First-principles data

Formula	Symmetry	Case	Functional	Remark	Total energy with respect to the P3̄m1 configuration with 50% unlike-atom pairs [meV/atom]
PtSeTe	P3m1	P3m1 order with 100% unlike pairs	PET-OMAD-S (machine-learned potential)	doubtful: it includes the strain energy of another functional's geometry	-5.927